Within transition-state theory on HSE06-D3(BJ)//r2SCAN+rVV10 with a ωB97M-V cluster correction, the etch step (*Ge)(*GeH)2GeI + HI(g) → (*GeH)2GeI2 + *GeH (HI breaking the Ge-Ge back bond) on Ge(110) surface with each topmost Ge atom bonded to one H atom (periodic slab with a lateral area of 1.36 nm²) (remark: r2SCAN+rVV10 missed its lab check on barriers; other bonds change too) is found to have a base-10 logarithm of the reaction rate in s⁻¹ per unoccupied site, starting from the gaseous reactant at 1 Torr and 25 °C of -30.2, a base-10 logarithm of the reaction rate in s⁻¹ per unoccupied site, starting from the gaseous reactant at 1 Torr and 250 °C of -15.8, a base-10 logarithm of the reaction rate in s⁻¹ per unoccupied site, starting from the gaseous reactant at 1 Torr and 600 °C of -8.0, a base-10 logarithm of the first-order rate constant in s⁻¹ for reaction of the adsorbed reactant at 25 °C of -24.4, a base-10 logarithm of the first-order rate constant in s⁻¹ for reaction of the adsorbed reactant at 250 °C of -8.6 and a base-10 logarithm of the first-order rate constant in s⁻¹ for reaction of the adsorbed reactant at 600 °C of -0.2.
Within transition-state theory on rev-vdW-DF2//r2SCAN+rVV10, the reaction O-Co(EtCp)* + H2O → O-Co(OH)* + EtCpH (co-reactant's ligand exchange; following O-H* + Co(EtCp)2 → O-Co(EtCp)* + EtCpH; the grafted Co is bonded to one O and one OH of the surface) on α-cristobalite SiO2(101) with 4.9 single silanols per nm² (1.63 nm² cell) (remark: r2SCAN+rVV10 missed its lab check on barriers; a spin crossing wasn't calculated; the products lie above the transition state) is found to have a log₁₀ of the rate of crossing the barrier from the gas, per free site, in s⁻¹, at p = 1 Torr and T = 300 °C of -0.3 and a log₁₀ of the rate of crossing the barrier from the gas, per free site, in s⁻¹, at p = 1 Torr and T = 400 °C of 0.0.
The etch step (*Si)(*SiH)2Si• + CH2F2(g) → (*Si)(*SiH)2SiF + CH2F(g) (the dangling bond taking F from CH2F2) on Si(110) surface with each topmost Si atom bonded to one H atom (periodic slab with a lateral area of 1.25 nm²) was studied in transition-state theory on rev-vdW-DF2//r2SCAN+rVV10 (remark: r2SCAN+rVV10 missed its lab check on barriers; semilocal DFT tends to lower or remove radicals' barriers), where its base-10 logarithm of the reaction rate in s⁻¹ per unoccupied site, starting from the gaseous reactant at 1 Torr and 25 °C equals -7.9, its base-10 logarithm of the reaction rate in s⁻¹ per unoccupied site, starting from the gaseous reactant at 1 Torr and 250 °C equals -3.2, its base-10 logarithm of the reaction rate in s⁻¹ per unoccupied site, starting from the gaseous reactant at 1 Torr and 600 °C equals -0.5 and its base-10 logarithm of the first-order rate constant in s⁻¹ for reaction of the adsorbed reactant at 25 °C equals 0.3.